| Formula | Symmetry | Functional | Result |
|---|---|---|---|
| tetragonal Cr(OH)S | I41md | DFT (PBE) | enthalpy of formation -1.0 eV per atom |
| tetragonal FeRhPtCu | P4mm | DFT (r2SCAN) | bulk elastic modulus 217 GPa |